formula; symmetry; case; method; remark; result
short-circuited CoSi₂(001)/Hf₀.₅Zr₀.₅O₂(001)/CoSi₂(001) capacitor with a ferroelectric Pca2_1 film and Si-terminated electrodes; -; 8 cation planes thick, ordered alloy, fluorite-type CoSi2 strained to fit the film, abrupt single-domain model, polarization counted from cubic fluorite, with 1/2 O added and 1/2 H added for each outermost cation at its top interface; PBEsol on r²SCAN+rVV10 geometries; "not checked against measurements; the electrode is strained by up to 5.1%; an electrode reconstructed; electrons in the film probably pin an interface's barrier; such voltages were far off in lab checks, mostly with the wrong sign"; built-in voltage Vbi (top minus bottom electron barrier, D = 0) -0.07 V
hydroxylated (0001) surface of α-Al₂O₃ at a bridging OH coverage of 15.3 nm⁻²; -; band of the symmetric C-H stretch of CH2 bonded to C and Si (one mode per cell) at the reacting site after the step O-H* + Si(nPr)Cl3 → O-Si(nPr)Cl2* + HCl, computational cell 1.4 nm² in area; PBEsol; the product may have lower forms; mean length of the bonds involved in the stretch 1.106 Å
gaseous Ru(vtms)(CO)3; -; name: tricarbonyl(vinyltrimethylsilane)ruthenium; binary-encounter-Bethe (BEB) theory on Hartree-Fock orbitals with an ωB97M-V threshold; not checked against measurements; "peak total electron-impact ionisation cross-section 28.6 Å²; electron ionization (EI) cross-section peak energy 80 eV"
HBr* → Br* + H* on Br-precovered Mo(321) (7.2 Br atoms/nm²); -; slab area 1.11 × 10⁻¹⁴ cm² per cell; harmonic transition-state theory on rev-vdW-DF2; "this method missed its lab check on clean surfaces' barriers; the saddle is mainly another motion than the bond's breaking"; "log10 of the forward rate coefficient in s⁻¹ at 200 °C 12.0; log10 of the forward rate coefficient in s⁻¹ at 300 °C 12.2; log10 of the forward rate coefficient in s⁻¹ at 400 °C 12.3; common logarithm of the rate constant of the back reaction in s⁻¹ per site, at 300 °C and unit coverages -5.3"
monoclinic IGZO; P2/m, no. 10; Zn–vacancy complex (ZnGa–VGa), ordered cations, spin moment of 3 μB in the +1 charge state and 2 μB in the 0 charge state, with the +1 state in a metastable geometry; HSE06; "the same atoms are lower as another defect; such values missed their lab check"; "relaxation energy in charge state +1, from the equilibrium geometry of charge state 0 0.59 eV; Huang–Rhys factor in charge state +1, starting from the geometry of charge state 0 19; energy of the effective phonon mode at charge +1, 1D configuration coordinate for the +1/0 transition 22 meV; relaxation energy in charge state 0, from the equilibrium geometry of charge state +1 0.98 eV; Huang–Rhys factor in charge state 0, starting from the geometry of charge state +1 29; energy of the effective phonon mode at charge 0, 1D configuration coordinate for the +1/0 transition 29 meV"
otherwise H-covered Si(001)-2×1; -; reaction GeH3SiH3(g) → GeH3* + SiH3* (dissociative adsorption) at the two atoms of one dimer (bare Si and bare Si), 2.36 nm² cell; transition-state theory on r²SCAN+rVV10; "this method missed its lab check on barriers; a lower path may exist"; "log10 of the pseudo-first-order rate constant (s⁻¹) for reaction of a free site with the gas at 1 Torr and 400 °C -0.9; log10 of the pseudo-first-order rate constant (s⁻¹) for reaction of a free site with the gas at 1 Torr and 600 °C -0.2; log10 of the pseudo-first-order rate constant (s⁻¹) for reaction of a free site with the gas at 1 Torr and 800 °C 0.2; log10 of the pseudo-first-order rate constant (s⁻¹) for reaction of a free site with the gas at 1 Torr and 1000 °C 0.6; log10(k/s⁻¹) from the adsorbed state at 400 °C 6.4; log10(k/s⁻¹) from the adsorbed state at 600 °C 7.8"
a-SiO₂ after densification; -; reaction Si-O + HCl → Si-Cl + H-O of one molecule with one Si-O bond, a single typical 1.62 Å bond between the attacked Si (bound to 4 O) and the leaving O (bound to 2 Si, bond angle 137°); r²SCAN+rVV10; "not checked against measurements; the glass is a bond-switching model"; encounter complex energy relative to the infinitely separated molecule and glass 1.33 eV
HfSiO4; I41/amd; Al on Si's site next to a vacancy of O, charge 0, spin 1/2, about Cs symmetry, nucleus: Hf with 8 O at 2.11 to 2.28 Å, 3.63 Å from the atom with the most spin; HSE06; -; "atomic spin population (Voronoi partitioning) 0.007 electrons; s contribution to the site's PAW-sphere spin magnetisation 0.001 electrons; local p-channel spin population (PAW-sphere projection) 0.001 electrons; integrated d spin density inside the atomic PAW sphere 0.006 electrons"
hydroxylated monoclinic HfO2(-111), with 2.3 terminal OH and 2.3 bridging OH per nm²; -; "N atom (in C12H30N4W; bonded to 2 C and W, and to Hf of the surface; N-C 1.47 to 1.48 Å, N-W 2.17 Å, N-surface Hf 2.47 Å) of reacted W(NtBu)2(NMe2)2 (turned into C12H31N4OW (with OH from the slab, on Hf and O)), coverage 0.57 per nm²"; HSE06 ΔSCF on r²SCAN+rVV10 geometries; "its lab check passed, but had no case like this; other products may be lower"; binding energy Eb of the nitrogen 1s level with respect to the vacuum level of the surface without adsorbates (calibrated to one measured line) 403.07 eV
hexagonal hafnium; P6₃/mmc, no. 194; Mn diffusion by exchange with a vacancy, substitutional on the Hf site, paired with V_Hf; optB86b-vdW on r²SCAN geometries; not checked against measurements; "migration barrier within the (001) plane 0.86 eV; upper bound on the barrier to 3D long-range migration, Em 0.95 eV; peak energy of the highest impurity–vacancy exchange step, measured from the most strongly bound impurity–vacancy pair 0.86 eV; solute–vacancy binding enthalpy at 0 K (positive when the pair is bound) -0.03 eV"
tetragonal zirconium silicate; I4₁/amd, no. 141; F–vacancy complex (FO–VZr), charge -1, atom: F with 1 Si at 1.62 Å and 1 Zr at 2.45 Å, part of the defect; HSE06 ΔSCF on r²SCAN geometries; such values missed their lab check, which had only other elements; F 1s core-level binding energy shift relative to substitutional F on the O site in charge state +1 -1.71 eV
clean InP(110) surface; -; etch step HF(g) → F (on 1 In) + H (on 1 P) (HF splitting its H-F bond, starting over In and P), simulation box with 1.47 nm² in-plane area; RPBE//r²SCAN+rVV10; not checked against measurements; "Ea (from the adsorbed state) 0.26 eV; transition state energy ETS referenced to the free reactants -0.06 eV; ΔE‡_rev 0.36 eV"